DFT results

r2SCAN ΔSCF on r2SCAN+rVV10 geometries gives a Si atom (in SiH2; bonded to 2 H, and to 2 O of the surface) of reacted SiH2I2 (split into SiH2 (on O), I (on Zn) and I (on In)) on InGaZnO4 (amorphous, 6.9 surface OH per nm²) (adsorption density 0.86 nm⁻²) (remark: its lab check passed, but had no case like this; one small patch, and a learned potential made the glass; the surface is metastable, as it has a lower form; other products may be lower) a binding energy Eb of the silicon 2p3/2 level with respect to the vacuum level of the surface without adsorbates (calibrated to one measured line) of 105.90 eV.
DD-r2SCAN gives P on Ge's site next to P on Ge's site in diamond-cubic Ge [Fd-3m] (in its lowest form at each charge) (remark: the pair may not be bound) a lowest eigenvalue of the elastic dipole tensor in charge state +2, with the Fermi level at the VBM (positive for lattice expansion) of -2.2 eV, an intermediate principal component of the defect elastic dipole in charge state +2, Fermi energy at the valence-band maximum, positive for a defect that expands the host of -1.9 eV and a largest principal value of the elastic dipole tensor in charge state +2 with the Fermi level at the VBM (positive for lattice expansion) of -1.9 eV.
RPBE//rev-vdW-DF2 gives the reaction CHC* → CH* + C* on Si-terminated HfSi(210) (axes b < c < a) (remark: the surface itself rearranges) a reaction barrier measured from the adsorbed reactant of 1.77 eV.
DD-r2SCAN predicts that an Y substitutional on Si in α-quartz SiO2 [P3221] (total spin moment of 1 μB in the 0 charge state and 0 μB in the -1 charge state) (remark: it has rearranged away from the named sites; one vibration describes it poorly; from an extrapolated curve; such barriers missed their lab check, and real ones can be far lower) has a height of the crossing point above the initial-state minimum in the configuration coordinate diagram, hole capture at q = -1 of 1.08 eV.